Calculated properties

InTeS [Cmcm], Bi substituting for Te, 1 in 12 | DFT-PBEsol | substitution energy E_sub 0.33 eV